Calculated properties

| crystal | system | functional | remark | result |
|---|---|---|---|---|
| self-trapped holes (a peroxide at charge +2) in amorphous In-Ga oxide (In:Ga = 1:5) | on atoms within a few Å of a VBM O site, originally bonded to Ga at 1.77 Å and Ga at 1.78 Å | HSE | a learned potential made the glass; not checked against measurements, and a related check on crystals missed; a single hole may be bound too weakly; one site in one model | (+2/+1) charge transition level below the CBM 1.76 eV; (+1/0) charge transition level below the CBM 2.28 eV; (+2/+1) charge transition level above the VBM 1.35 eV; (+1/0) charge transition level above the VBM 0.82 eV |
| Cl_O defect in melt-quenched amorphous InGaZnO4 (quench rate: 270 K/ps) | on a fourfold-coordinated O site with Zn (1.87, 1.98 Å) and In (2.08, 2.22 Å) neighbors in the defect-free host | HSE | a learned potential made the glass; not checked against measurements; one site in one model; one of its charges may have a lower form; includes a lasting rearrangement of the glass | (+1/-1) charge transition level below the CBM -0.67 eV |